Simulation summary

Al₆Ge₅ (R3̄c)
functional: HSE12
calculated Eg: 1.0 eV

ordered Mg₀.₂₅Cd₀.₅Hg₀.₂₅S (I4̄2m), uniaxial [100] strain of -0.8%
functional: revTPSS
strong optical absorption onset E_onset at 10 μm⁻¹: 2.755 eV
power reflection coefficient at 589 nm: 20.77 %
refractive index at a wavelength of 589 nm: 2.647
absorption index k at 589 nm: 0.251
refractive index at a wavelength of 193 nm: 2.176
absorption index k at 193 nm: 1.583